Calculated properties

## tetragonal SrTiO3 in I4/mcm, No. 140, Pt dopant on a Ti site (Pt_Ti), charge 0, atom: Sr with 12 O at 2.65 to 2.88 Å and 1 Pt at 3.38 Å, 3.4 Å from the defect
HSE06 ΔSCF on r2SCAN geometries results
remark: such values missed their lab check, which had only other elements
EB(Sr 3d) − EB(Sr 3d, perfect crystal): 0.08 eV

## As on the Ga site near the interface of Al2O3 on As-terminated GaAs(001), distance 8.1 Å into GaAs from interface 2, As-terminated (001) lower face of GaAs meeting Al2O3, site coordinated by 4 As
HSE06 results
remark: one site in one model; shallow levels aren't counted
equilibrium trap charge state with the Fermi level at Ev of GaAs: 2 e
stable charge state at the CBM of GaAs: 0.00 e

## ZnF2(110) facet, reaction Zn* + F* + Htfac(g) → Zn(tfac)* + HF(g) (tfac = trifluoroacetylacetonate) at a top Zn atom (originally bonded to 5 F), 1.65 nm² surface cell
r2SCAN+rVV10 results
remark: not checked against measurements
ΔE_rxn for the ligand-uptake step: -0.41 eV

## bare RuO2(110), ordered monolayer of the thiol C6H6S (R-SH → RS* + H*, R = phenyl, H* on a surface anion), 3.4 molecules per nm², 2 per cell
rev-vdW-DF2 results
remark: r2SCAN+rVV10's magnetism here may be an artefact; without spin, though the layer may be magnetic
average number of bonds to the surface: 1 per molecule
average S–Ru bond length (molecule–surface): 2.33 Å

## amorphous In-Ga-Zn oxide (In:Ga:Zn = 2:1:3), Zn atom (bonded to 4 O; 2.48 Å from the defect) at interstitial H (charge -1; as a hydroxyl; nearest metals Zn at 2.5 Å, Zn at 2.6 Å, In at 2.8 Å, Ga at 3.0 Å and In at 3.2 Å)
HSE06 on r2SCAN geometries results
remark: such values missed their lab check; a learned potential made the glass; it may ionize in a larger cell; metals trap two of the electrons, and in HSE06 such forms are almost never as stable as charge +1; includes a lasting rearrangement of the glass
electric quadrupole interaction constant C_Q(⁶⁷Zn): 24.0 MHz

## amorphous indium gallium zinc oxide with an atomic ratio of In:Ga:Zn = 2:3:1, Ga atom (neighbours O at 1.83, 1.84 and 1.90 Å; nearest metal Zn at 2.91 Å; 1.83 Å from the defect) with the most spin in its sphere at an O vacancy (charge +1; the missing O was bonded to 1 In and 2 Ga; nearest metals Ga at 1.8 Å, In at 2.0 Å, Ga at 2.2 Å, Zn at 3.0 Å and In at 3.2 Å)
LAK on r2SCAN geometries results
remark: not checked against measurements; a learned potential made the glass; the isotropic part lacks core polarization; this form is never the stable one in HSE06
Ga-69 isotropic HFCC: 1313 MHz
smallest-magnitude principal value of the ⁶⁹Ga hyperfine tensor: 1241 MHz
⁶⁹Ga hyperfine tensor eigenvalue of second-largest magnitude: 1246 MHz
largest-magnitude ⁶⁹Ga A-tensor principal component: 1452 MHz

## InAlP2 in P-4m2, Mg on In's site, in the growth that favours it most, with chemical potentials relative to the elements of -1.25 eV for Mg and -0.57 eV for In
r2SCAN with HSE06 band edges results
remark: not checked against measurements
formation energy at the VBM for charge state +1: 1.82 eV
formation energy at the VBM for charge state 0: 1.39 eV
formation energy at the VBM for charge state -1: 1.46 eV
energy of defect formation with the Fermi level at the gap centre: 0.32 eV

## the aqueous cleavage of the Si-O bond of Si(OH)3-OAl(OH)3⁻ (a cluster model of a silicate of Al) by water (helped by H3PO4), 3 further explicit waters, etchant at 1 mol/L, associative path
LC-ωPBE-D3(BJ)/SMD//B3LYP-D4 results
remark: this method missed its lab check; the change with temperature is unreliable; the metal has fewer neighbors than in many solids, so may react far more easily than its film; the metal may hold too few waters; forms with a further bridge, which can be much lower, were left out
log10 of the Eyring rate constant per bond (s⁻¹) at 80 °C and 1 M etchant: 2.1
log10 of the Eyring rate constant per bond (s⁻¹) at 160 °C and 1 M etchant: 2.2

## amorphous In-Ga oxide (In:Ga = 1:2), Ga atom (with a share of the trapped electrons; neighbours O at 1.89, 1.90 and 1.90 Å; nearest metal In at 2.70 Å; 1.47 Å from the defect) at an O vacancy (charge 0; the missing O was bonded to 1 In and 2 Ga; nearest metals Ga at 1.5 Å, In at 1.5 Å, Ga at 2.5 Å, Ga at 3.3 Å and In at 3.4 Å)
LAK on r2SCAN geometries results
remark: such values missed their lab check; a learned potential made the glass
⁷¹Ga quadrupolar coupling constant C_Q: -17.3 MHz
quadrupolar asymmetry: 0.51

## oxygen vacancy in amorphous indium–zinc oxide (In:Zn atomic ratio 5:1), structure 6, 174 atoms per cell
HISS + transition-state theory with r2SCAN prefactors results
remark: a learned potential made the glass; not checked against measurements
log D0 (base 10, D0 in cm²/s) from the Arrhenius relation D = D0 exp(-Ea/kT), q = +2, 100 to 400 °C: -0.7

## zinc-blende GaP, Mg dopant on a Ga site neighboring the P vacancy (Mg_Ga–V_P), charge -3, spin 1/2, about Cs symmetry, nucleus: P with 4 Ga at 2.35 to 2.45 Å, 2.45 Å from the atom with the most spin, mean of 2 alike
PBEsol on HSE06 geometries results
remark: the isotropic part lacks core polarization; in a test radical the isotropic part was over 25% off the all-electron value
isotropic ³¹P hyperfine coupling constant: 33.1 MHz
dipolar ³¹P hyperfine coupling T (A∥ = A_iso + 2T): 4.23 MHz

## SiO2/strained-Si0.75Ge0.25(110) (in-plane lattice constant of Si), O atom (bonded to 2 Si at 1.62 to 1.66 Å with an angle of 142°; 3.3 Å from the defect's centre; 0.9 Å into the amorphous SiO2 from the interface) at a Si dangling bond (backed by three Si, a centre of the Pb family) (charge 0; spin moment 1 μB; 0.8 Å into the Si0.75Ge0.25 from the interface) in a stack
HSE06 ΔSCF results
remark: atoms' shifts narrowly missed their lab check; one small model of the interface; the mean of any spin-split line
O 1s binding energy shift with respect to the same atom without the defect: 0.00 eV

## perovskite-phase SrTiO3 with Ca occupying 6 of the Sr sites and Hf occupying 6 of the Ti sites in 8 formula units, single quasi-random supercell, zero stress
LDA results
remark: not checked against measurements; the perovskite cell's tilts and polarity may come from its cation order
ΔE vs. 0.25 SrTiO3 (perovskite) + 0.75 CaHfO3 (perovskite): 105.7 meV per formula unit

## polar orthorhombic (Pca21) ZrO2 with N on 3.12% of the anion sites and compensating vacancies on 1.56% of the O sites, (001) film at +2% biaxial strain, Zr32O61N2 cell, uniform polarization reversal through the tetragonal structure
HSE06 on r2SCAN+rVV10 geometries results
remark: not checked against measurements; the path passes a structure below both polar states; the tetragonal structure is distorted
barrier height for polarization switching: 9.0 meV per formula unit

## monoclinic HfO2 in P21/c, Sc on Hf's site next to interstitial Li, in its lowest form at each charge
HSEsol results
remark: not checked against measurements
lowest principal elastic dipole moment at charge 0 (positive sign: defect expands the lattice): -2.6 eV
second-largest principal component of the elastic dipole tensor for charge state 0 (positive if the defect expands the lattice): 0.3 eV
maximum eigenvalue of the elastic dipole tensor Pij for q = 0 (positive = expansive): 7.5 eV

## ZnO (space group P63mc) doped with 2.6×10²¹ cm⁻³ Bi (6.25% of the Zn sublattice), without spin-orbit coupling, periodic arrangement of neutral dopant atoms, undoped bulk r2SCAN cell dimensions
TASK on r2SCAN geometries results
remark: the same calculation in HSE06 missed its lab check
electron optical mass parallel to c for the rigid-band host at equal carrier concentration: 0.545 m₀
optical mass tensor component normal to c for undoped host bands rigidly filled to the same electron density: 0.567 m₀

## bixbyite In2O3 in Ia-3, No. 206, Te dopant on an O site (Te_O), total magnetization (μB): 1 for q = +1, 0 for q = 0
DD-r2SCAN results
remark: one charge is never the lowest (negative U); such barriers missed their lab check, and real ones can be far lower
height of the crossing point above the initial-state minimum in the configuration coordinate diagram, electron capture at q = +1: 0.00 eV
ΔEb for e⁻ capture (Marcus), initial charge state +1: 0.00 eV

## MFM capacitor at V = 0 (film: Pca21 Hf0.5Zr0.5O2 (001), both electrodes: Au (111)), 8 cation planes thick, ordered alloy, fcc Au strained to fit the film, abrupt single-domain model, polarization counted from cubic fluorite, polarized from bottom to top, with one O moved from the film's outermost layer into the electrode at the bottom interface, one per 79 Å², neutral cell
LDA on r2SCAN+rVV10 geometries results
remark: the same calculation in r2SCAN+rVV10 missed its lab check; an electrode reconstructed; includes a change in the film far from the defect
energy cost of moving the O atom from the film into the electrode: 3.08 eV

## amorphous InZnO_x (In/Zn = 1/2), Zn atom (neighbours O at 1.91, 1.96, 2.01 and 2.01 Å; nearest metal In at 2.86 Å; 2.46 Å from the defect) at interstitial H (charge +1; as a hydroxyl; nearest metals Zn at 2.4 Å, Zn at 2.5 Å, Zn at 2.6 Å, In at 2.7 Å and Zn at 3.0 Å)
HSE06 ΔSCF on r2SCAN geometries results
remark: not checked against measurements; a learned potential made the glass; without the cell's charged background, about 0.2 eV higher per unit of positive charge
zinc 2p core-level binding energy minus its mean value in the film without defects: 0.11 eV

## single Co adatom on one pseudomorphic layer of Ni grown on Cu(111)
transition-state theory on PBEsol results
remark: not checked against measurements; the added element's arrangement is assumed; only a scale, as the barrier is under 3 kT
adatom hop rate per path along the easy diffusion direction at 250 °C: 1.9e+11 s⁻¹
adatom hop rate per path along the easy diffusion direction at 400 °C: 3.6e+11 s⁻¹

## reaction Ir(EtCp)(CO)2* → Ir(EtCp)(CO)* + CO* on Ir(111) precovered with 5.6 NH per nm², surface cell area 1.61 nm²
optB88-vdW//rev-vdW-DF2 results
remark: the same calculation in rev-vdW-DF2 missed its lab check on clean surfaces' barriers; the layer has a lower arrangement that the search missed; the barrier may be too high, as the path starts above the reactants' lowest state; the layer rearranges into a higher form than its reference, and a lower one may exist; the search may have missed a lower arrangement of the layer; it binds differently on the clean surface
ΔEa,app (covered − clean), with gas-phase reference states: 1.84 eV

## MoOCl4* dissociation to MoCl4* and O* on Mo/Si-terminated t-MoSi2(110)
r2SCAN+rVV10//rev-vdW-DF2 results
remark: this method puts whole depositions too far uphill
surface reaction energy ΔE, each adsorbate in its own cell: -1.09 eV

## the reaction N2H4* → 2 NH2* on Ru(10-15) precovered with 5.9 C2H5 per nm², 1.35 nm² cell
harmonic transition-state theory on rev-vdW-DF2 results
remark: this method missed its lab check on clean surfaces' barriers; the layer has a lower arrangement that the search missed; the layer rearranges into a higher form than its reference, and a lower one may exist; the search may have missed a lower arrangement of the layer; any barrier to entering the layer is left out
base-10 logarithm of the reaction probability per incident gas molecule at 300 °C, if not blocked by the layer: -1.4

## Si-I, substitutional Au atom neighboring an interstitial Cr atom (Au_Si–Cr_i), charge 0, spin 3/2, about C3v symmetry, nucleus: Cr with 9 Si at 2.51 to 2.75 Å and 1 Au at 2.61 Å, part of the defect and with the most spin
PBEsol on HSE06 geometries results
remark: not checked against measurements; may be spin-contaminated; sensitive to the k-mesh
⁵³Cr quadrupolar coupling constant CQ: 7.62 MHz

## bond-breaking step CCCHC(C)O* → CHCC* + CCO* on η2-CuAl(001) (b < c < a) terminated in Al/Cu
harmonic transition-state theory on RPBE//rev-vdW-DF2 results
remark: the surface itself rearranges; a much lower path may exist
log10 kf(200 °C) in s⁻¹: 2.5
log10 kf(300 °C) in s⁻¹: 4.5
log10 kf(400 °C) in s⁻¹: 6.0

## gas-phase reaction IrF6 + CH3SH → Ir(CH3S)F5 + HF
PBE0-D3(BJ) on a saddle from the learned potential OrbMol-v2 results
remark: not checked against measurements; DFT didn't confirm this saddle; strong spin-orbit coupling is left out
transition-state electronic energy relative to the separated reactants (quartet path, step 1 of 2): -53.2 kJ/mol

## Ta(CH3)3Cl2 + HCl → Ta(CH3)2Cl3 + CH4 TS (protolysis, gas phase), singlet PES
ωB97X-D3(BJ) results
length of the forming H–C bond: 1.52 Å
Mayer bond order between the bond-forming H and C atoms: 0.26

## single tungsten adatom on Mo(110) whose surface layer is a quarter Au
r2SCAN+rVV10 results
remark: the adatom is metastable, as it's lower once it enters or rearranges the surface; the added element's arrangement is assumed
d_min(adatom–Mo) at the lowest-energy adsorption site: 2.37 Å
adatom height at the lowest-energy site, relative to the outermost atom of the clean surface: 1.41 Å
q_Bader at the most stable adsorption site: 0.01 e
abs(μ_spin) on the adatom (Hirshfeld, lowest site): 0.00 μB

## hafnium boride HfB2 in P6/mmm, No. 191, structure type AlB2, shear plane (0001), shear direction [1-100], other σij = 0
r2SCAN results
remark: past the first instability in r2SCAN
length of the most stretched Hf–B bond at 24.5% shear strain: 2.909 Å
length of the most stretched Hf–B bond at 28% shear strain: 2.964 Å
length of the most stretched Hf–B bond at 31.5% shear strain: 3.017 Å

## an adatom of Al on the Se face on free-standing monolayer WSSe (Janus 2H)
HSE06 results
favored charge state with the Fermi energy at the gap centre: 1 e
largest stable q (signed): 1 e
q_min (stable charge states): 0.00 e

## wurtzite GaN in P6_3mc, No. 186, Cd dopant on a Ga site neighboring the N vacancy (Cd_Ga–V_N), charge +1, spin 1/2, about Cs symmetry, nucleus: Ga with 3 N at 1.89 to 1.90 Å, 3.18 Å from the atom with the most spin, mean of 2 alike
PBEsol on HSE06 geometries results
remark: this charge is never the stable one; the isotropic part lacks core polarization
⁶⁹Ga isotropic hyperfine coupling: 83.4 MHz
Ga-69 dipolar hyperfine constant A_dip (A∥ = A_iso + 2A_dip): 26.3 MHz

## amorphous InGaO_x (In/Ga = 1/5), O atom (bonded to 3 Ga at 1.86 to 1.91 Å) (the higher in coupling of 2 such), pristine, quenched model 8
r2SCAN results
remark: such values missed their lab check; a learned potential made the glass
C_Q(¹⁷O): 6.41 MHz
quadrupolar asymmetry: 0.43